First-principles data

galena (lead monosulfide) (No. 225), (110) surface, 12.7 Å film by DFT-HSE06 → E_vac − E_CBM 3.24 eV [lab value: PbS (Fm-3m): electron affinity 4.6 eV (300 K)]
phenacite-type trigermanium tetranitride, (0001) surface, 4.7 Å film by HSE06@PBE → E_vac − E_CBM 5.67 eV
alpha-cristobalite silicon(IV) oxide, (001) surface, 7.0 Å film by WC → E_vac − E_CBM 4.42 eV [lab value: SiO2 (amorphous): electron affinity 0.9 eV (300 K, approximate)]
MoSTe, two-dimensional structure by DFT-r2SCAN (remark: doubtful) → E_vac − E_CBM 3.47 eV
CdPbSTe (No. 160), (11-20) surface, 8.4 Å film by TPSS → E_vac − E_CBM 3.56 eV
GaAl3S6 (Cm), (010) surface, 3.6 Å film by DFT-PBEsol → E_vac − E_CBM 3.98 eV
gallium monosulfide, S-site As in a sheet, under +1.2% of biaxial strain in its plane, 12.5% As by DFT-PBE → E_vac − E_CBM 5.70 eV
W2MoS3Se3 (No. 8), two-dimensional structure, 2 layers by DFT (LDA) (remark: doubtful) → E_vac − E_CBM 3.90 eV
In2GaSb3 (No. 156), (11-20) surface, 9.0 Å film by PBE+D3(BJ) → E_vac − E_CBM 3.87 eV
BaNCSCl (No. 11), (010) surface, 4.6 Å film by DFT-r2SCAN → E_vac − E_CBM 2.03 eV
magnesium tin nitride (No. 160), (11-20) surface, 6.8 Å film by DFT-PBEsol → E_vac − E_CBM 4.70 eV
Sc3Al2N5 (C2/m), (100) surface, 8.8 Å film by DFT-PBEsol → E_vac − E_CBM 3.07 eV